{"formula": "ordered Hf0.5Zr0.5O2", "sg": "Pc", "case": "C_O–F_O, polar orthorhombic phase, Hf and Zr in alternate (001) planes, charge -3, on the O site with 2 Hf at 2.12 to 2.24 Å and 2 Zr at 2.15 to 2.26 Å and the O site with 2 Hf at 2.04 to 2.13 Å and 1 Zr at 2.17 Å, atom: C with 2 Hf at 2.10 to 2.11 Å, 2 Zr at 2.11 to 2.13 Å and 3 O at 2.66 to 2.72 Å, part of the defect", "xc": "HSE06 ΔSCF on r2SCAN geometries", "remark": "such values missed their lab check", "C 1s core-level shift with respect to C_O in the -2 charge state [eV]": -0.03}
{"formula": "B substituting for Si at the Σ5 (310)[001] symmetric tilt grain boundary in fluorite CoSi2", "case": "one solute atom per 0.89 nm²", "xc": "RPBE", "remark": "not checked against measurements; the host has moments that may be an artifact; the fracture surfaces are metastable", "Δ(2γ_int) per solute atom in the Rice-Wang model, solute in the as-cleaved position (negative = embrittling) [eV]": 0.90}